Calculated properties

1. dissociation of adsorbed Ta(CH3)2(NH3)Cl2 to adsorbed Ta(CH3)2Cl2 and NH3 on N-terminated ε-TaN(10-11): rev-vdW-DF2 (remark: a stray imaginary mode, so a lower structure may lie near) length of the breaking Ta-N bond in the transition state 3.23 angstrom, magnitude of the imaginary frequency at the transition state in the rigid-slab approximation 158 1/cm, net Bader charge on the adsorbate in the activated complex -0.49 e, E_ZPE(TS) − E_ZPE(IS) -0.07 eV